First-principles data

4H-SiC, Be–Mg defect pair (Be_{Si}–Mg_{Si}), 4H polytype, charge -2, on the Si site with 4 C at 1.88 to 1.89 Å, atom: Be with 4 C at 1.77 to 2.11 Å, part of the defect; HSE06 ΔSCF on r²SCAN geometries (remark: such values missed their lab check, which had only other elements; the ground state's spin is unsure); Be 1s core-level shift with respect to Be_Si in the -2 charge state 0.31 eV
wurtzite GaN, B–Be defect pair (B_{Ga}–Be_{i}), charge +2, atom: Be with 4 N at 1.64 to 1.86 Å, 1 B at 1.89 Å and 3 Ga at 2.30 to 2.46 Å, part of the defect; r²SCAN ΔSCF (remark: such values missed their lab check, which had only other elements); Be 1s core-level shift with respect to Be_Ga in the -1 charge state 2.33 eV
bromellite (BeO), Li–H defect pair (Li_{Be}–H_{i}), charge 0, atom: Be with 4 O at 1.62 to 1.72 Å and 1 Li at 2.16 Å, 2.2 Å from the defect; HSE06 ΔSCF on r²SCAN geometries (remark: such values missed their lab check, which had only other elements); binding-energy shift of the Be 1s photoemission peak from its position in the defect-free material -0.11 eV
hexagonal BN, Be–C defect pair (Be_{B}–C_{B}), at the measured lattice, charge 0, atom: Be with 3 N at 1.53 to 1.59 Å, part of the defect; r²SCAN ΔSCF (remark: such values missed their lab check, which had only other elements); Be 1s core-level shift with respect to Be_B in the -1 charge state 1.44 eV